Simulation summary

Q: What does r2SCAN with semicore states give for an O atom (bonded to 1 Ga and 3 Zn at 1.90 to 2.06 Å) in amorphous InGaZnO₄ quenched at 270 K/ps (defect-free, melt-quenched sample 3) (remark: such values missed their lab check; a learned potential made the glass)?
A: The C_Q(¹⁷O) is 2.32 MHz.